[DFT-r2SCAN] Al2Y6O(110) slab [Fm-3m], outermost layer half a layer of Y, subsurface Y2Al2O: WF = 3.14 eV